DFT results

We ran r²SCAN+rVV10 on a surface Pt atom (bonded to 9 Pt, and to Mo of the adsorbate; 0.1 Å above the adsorbate-free surface's top heavy atom; one of 2 alike) beside the adsorbed product of the step MoO2Cl2 → MoOCl2* + O* on bare Pt(111) surface (coverage 0.94 per nm²) (remark: the program warned about the relaxation's electronic state; the product may have lower forms) and found that its minimum bond distance r_min(Pt–Pt) is 2.70 Å, its upper end of the Pt–Pt bond-length range is 2.87 Å and its bond length between surface Pt and adsorbate Mo is 2.61 Å.